## Mg4PbSi (P4/mmm)
LAK results
E_mix (ref. Mg2Pb and Mg2Si, both Fm-3m): 45.98 meV atom⁻¹